DFT results

Rh5Mg in Cmmm by GGA-PBEsol → E_form -0.1 eV/atom
MgBiO₃ in R-3 by MACE-MPA-0 (machine-learned potential) → E_form -1.8 eV/atom
InSe in F-43m by HSE06+D3(BJ) (remark: doubtful: it includes the strain energy of another functional's geometry) → E_form -0.2 eV/atom [experiment: InSe (rhombohedral, R3m): formation enthalpy = -118 kJ/mol (298 K)]
Ac₂SH₄ in R-3m by GGA-PBEsol → E_form -1.1 eV/atom
CoCuAl2 in Fm-3m by PET-OMat-S (machine-learned potential) → E_form -0.4 eV/atom
LiTiPtAl in F-43m by r²SCAN → E_form -0.9 eV/atom
Si₂C₃ in C2/m by MACE-MPA-0 (machine-learned potential) (remark: doubtful: it relaxed to a cell whose proportions differ from the given one's by over 8%) → E_form 0.6 eV/atom
Cr₈MgGa in P-1 by r²SCAN → E_form 0.4 eV/atom
Ag₂GeCdCl₆ in R3 by r²SCAN → E_form -0.9 eV/atom
Pb₅Ge₄Si₃ in P3m1 by r²SCAN → E_form 0.3 eV/atom
ZrRuNiZn in F-43m by MACE-MPA-0 (machine-learned potential) → E_form -0.3 eV/atom
Ba₂Lu₂O₅ in Ima2 by MACE-MPA-0 (machine-learned potential) → E_form -3.3 eV/atom
Ga4Al2As5Sb in P3m1 by PET-MAD-S 1.6 (machine-learned potential) → E_form -0.4 eV/atom
Cs2TeF4Cl2 in I4/mmm by PET-MAD-S 1.6 (machine-learned potential) → E_form -2.3 eV/atom
CaSn₂Te₃ in P-3m1 by rev-vdW-DF2 (remark: doubtful: it includes the strain energy of another functional's geometry) → E_form -0.7 eV/atom
Al4CO4 in I-4 by HSE → E_form -2.3 eV/atom [experiment: Al4CO4 (phase not stated): formation enthalpy = -557.8 kcal/mol (298 K, critically assessed value)]